Computed values

Formula, Symmetry, Case, Theory, Remark, Magnetic moment per atom [Bohr magnetons per atom]
TiFe2Ga, Fm-3m, +1.5% biaxial strain in the (001) plane, r2SCAN, doubtful, 0.92
CoPt6Sn, P4/mmm, -1% biaxial strain in the (001) plane, PBEsol, -, 0.43